[HSE06] Nb₂Ru (001) (I4/mmm), film thickness 19.1 Å: density of states within about 0.2 eV of the Fermi energy = 0.929 states/eV per atom
[r2SCAN] Ti₂Al (101̄0) (P6̄2m), film thickness 13.0 Å: density of states within about 0.2 eV of the Fermi energy = 0.657 states/eV per atom
[HSE06] Au2Ag3Zn6 (C2/m), (100) surface, 6.2 Å film (remark: doubtful): density of states within about 0.2 eV of the Fermi energy = 0.298 states/eV per atom
[r2SCAN] CaIrGaAl (R3m), (11-20) surface, 17.1 Å film: density of states within about 0.2 eV of the Fermi energy = 0.497 states/eV per atom
[r2SCAN] TiNb₂Mo (110) (Fm3̄m), film thickness 11.3 Å (remark: doubtful): density of states within about 0.2 eV of the Fermi energy = 1.413 states/eV per atom
[HSE06] LaCoBN (P4/nmm): density of states within about 0.2 eV of the Fermi energy = 0.141 states/eV per atom
[PBEsol] PdNi4Cu4 (I4/mmm), (001) surface, 3.5 Å film (remark: doubtful): density of states within about 0.2 eV of the Fermi energy = 1.074 states/eV per atom, DOS spin polarization near EF = -57.27 %
[PBEsol] Hf₂Pt₃Pd (P4mm): density of states within about 0.2 eV of the Fermi energy = 0.578 states/eV per atom, Voigt–Reuss–Hill shear modulus = 45.89 GPa, aggregate Young's modulus Y (VRH) = 128.1 GPa, C11 = 230.8 GPa, C12 = 219.6 GPa, C13 = 157.1 GPa
[HSE06] Ag₄SnSb (P4/mmm): density of states within about 0.2 eV of the Fermi energy = 0.308 states/eV per atom
[r2SCAN+SOC] Y₃PSb₂ (110) (I4/mmm), film thickness 11.9 Å: density of states within about 0.2 eV of the Fermi energy = 0.074 states/eV per atom
[MS-B86bl] NbVRu2 (P4/mmm), (110) surface, 4.1 Å film: density of states within about 0.2 eV of the Fermi energy = 1.400 states/eV per atom
[HSE06] Mg2Rh2Zn (P4/mbm) (remark: doubtful): density of states within about 0.2 eV of the Fermi energy = 0.302 states/eV per atom